First-principles data

## PdAgZnIn (F-43m)
HSE results
remark: without LO-TO splitting
highest-frequency Γ mode without LO–TO splitting: 153 cm⁻¹

## AsC₂Lu₄Sn (P6̄m2)
GGA-PBEsol results
remark: without LO-TO splitting
highest-frequency Γ mode without LO–TO splitting: 514 cm⁻¹